First-principles data

formula & case & method & remark & minimum segregation energy over all sites, relative to the most stable bulk W site (negative if bound) [eV] \\
\hline
Cl at the Σ9 (114)[1-10] symmetric tilt grain boundary in bcc W & 1.17 solute atoms per nm² & RPBE & the same calculation in r2SCAN missed its lab check & -2.73 \\